Simulation summary

[LAK on r2SCAN geometries] Ga-site-doped InGaZnO4 (R3m, W/(W + Ga) = 6.25 at.%, N_W = 7.7×10²⁰ cm⁻³), Ga and Zn in different layers, q = 0 dopant with periodic images, r2SCAN lattice of the undoped host, site point group 3m, no SOC (remark: not checked against measurements; another form is close in energy, and other methods may prefer it): mean energy of the second-lowest minority-spin W d level in the conduction band (above the valence band edge) = 4.99 eV, bottom of the second-lowest minority-spin W d level in the conduction band (above the valence band edge) = 4.77 eV, top of the second-lowest minority-spin W d level in the conduction band (above the valence band edge) = 5.15 eV, filling of the second-lowest minority-spin W d level in the conduction band = 0.0 %, share on W of the second-lowest minority-spin W d level in the conduction band = 64 %